According to HSE06, Li substituting for In in InN [F-43m] (1 in 27) has a ΔE_sub of 3.4 eV. According to LDA, Bi3Te4 [C2/m] has a density of states N(E) averaged over approximately EF ± 0.4 eV of 0.430 states/eV per atom. According to r2SCAN, the (112̄0) BaZn₂Al surface [R3̄m] (8.8 Å thick film) has a specific surface energy of 0.7 J/m². At the HSE06 level, the (010) MgBi₂O₄ surface [C2/m] (6.7 Å thick film) shows an avg. NN distance rNN of 2.013 Å, a slab thickness d between the centres of the outermost atoms of 5.148 Å and a minimum distance between any two atoms of 1.942 Å. At the SCAN level, Sc₄BiTe₂Se [I4/mmm] (remark: doubtful: it includes the strain energy of another functional's geometry) shows an alloy formation enthalpy from the I4/mmm parent compounds Sc₄BiTe₃ and Sc₄BiSe₃ of 19.71 meV per atom. According to HSE06, a neutral missing O atom (site 5 of 8) in Cd₃Ga₂GeO₈ [Cm] (28-atom host supercell) has a calculated largest energy gap near the Fermi level of 1.875 eV and a calculated E_LUMO − E_HOMO of 1.875 eV. According to HSEsol, the (112̄0) Sr₃Bi₂ surface [P3̄m1] (5.6 Å thick film) has a calculated electronic band gap of 0.8 eV. At the HISS+SOC level, the (001) Ta₂Ru surface [I4/mmm] (4.8 Å thick film) (remark: doubtful) shows a vacuum work function of 3.8 eV. At the HISS level, Ti₄CuAg₅ [Amm2] (remark: doubtful: the cell and its end members may not have kept one structure) shows an alloy formation enthalpy from the I4/mmm parent compounds Ti₂Cu₃ and Ti₂Ag₃ of 23.08 meV per atom. According to PBEsol, a neutral missing Se atom (next to 3 K, 1 Sn and 2 Zr) in K₂SnZrSe₄ [P2/m] (vs. pure elements, 32 atoms/cell) has an energy of formation of 3.3 eV. At the HSE06 level, the (100) Mo₅Ag surface [P2/m] (5.3 Å thick film) shows a calculated electronic band gap of 0.0 eV. At the r2SCAN level, the (101̄0) LiYbCu₂P₂ surface [P3̄m1] (10.2 Å thick film) shows a specific surface energy of 1.6 J/m². At the LDA level, the (110) ZnGa₄Al₅ surface [P2/m] (6.1 Å thick film) (remark: doubtful) shows a density of states N(E) averaged over approximately EF ± 0.2 eV of 0.402 states/eV per atom. According to r2SCAN+D3(BJ)-ATM, the (100) surface of MgZrRh [P4/nmm] (16.2 Å film) has a specific surface energy of 2.1 J/m². According to MACE-MPA-0 (machine-learned potential), Zr₃SnSi [Cmmm] has a formation enthalpy of -0.7 eV per atom. At the PBEsol level, Pt5Sn2 [P4/mmm] shows a density of states N(E) averaged over approximately EF ± 0.4 eV of 0.271 states/eV per atom, a VRH shear modulus G of 68.18 GPa, a VRH Young's modulus of 183.6 GPa, an elastic constant C11 of 265.0 GPa, an elastic constant C12 of 165.6 GPa and an elastic constant C13 of 168.7 GPa.